Calculated properties

Formula	Space group	Functional	Width of the hyperbolic region [eV]	Average imaginary part of the interband relative permittivity (800–2500 nm)
Mg3Pd2	R-3, #148	r2SCAN	0.00	32
Sc6Ge2PSe3	C2/m, #12	r2SCAN	0.00	8.3
Ca2Cu4Ga3Ge	P-4m2, #115	r2SCAN	0.00	47
Sc5GaAl2	I4/mcm, #140	r2SCAN	0.00	41
Pd3Bi2Sb	Cmcm, #63	r2SCAN	0.00	51
BaMg2InGe	I4mm, #107	r2SCAN	0.40	16
RhPdZnIn	Pmmm, #47	r2SCAN	0.00	31
Sr2PdPtBi4	Amm2, #38	r²SCAN+rVV10	0.00	31
LaCu2Sn2	P21/m, #11	r2SCAN	0.00	25
ordered BaGa1.5Al0.5	Fmmm, #69	r2SCAN	0.00	23
Y3Pt2Ga4	C2/m, #12	r2SCAN	0.00	40
CaMg8Pd4	I4/mmm	r2SCAN	0.00	34